Simulation summary

Formula	Symmetry	System	Method	Remark	Result	measured
orthorhombic Ba3BrCl5	Amm2	-	r2SCAN meta-GGA	-	static relative permittivity 11.5	-
rhombohedral Sc2InAlN4	R-3m	under biaxial strain of -0.75% in the (0001) plane	DFT (PBEsol)	-	E(ε) − E(0) 2.017 meV/atom; average of the two in-plane principal stresses (tension taken as positive) -3.795 GPa	-
trigonal MoPtS2Te2	P3m1	-	PBEsol+DMFT	-	theoretical VBM–CBM gap 0.00 eV	-
monoclinic In2S3 (diindium trisulfide)	C2/m	under biaxial strain of +1% in the (001) plane	MGGAC	-	theoretical lowest direct bandgap 1.872 eV	unstrained In2S3 (β, I41/amd): smallest direct gap 2.03 eV (300 K, optical)
tetragonal WZnAl2	I-4m2	-	r²SCAN+rVV10	-	average volume per atom 14.4 Å³/atom	-
half-Heusler HfRhAs	F-43m	-	mBEEF	-	conduction-band effective mass 0.18 m₀	-
CoNi2CuAl4	Pmmm	-	SevenNet-l3i5 (machine-learned potential)	-	ΔEf -0.56 eV/atom	-
tetragonal YRh2NiB	P4/mmm	-	PET-OMat-S (machine-learned potential)	without LO-TO splitting	highest optical phonon frequency at Γ 526 1/cm	-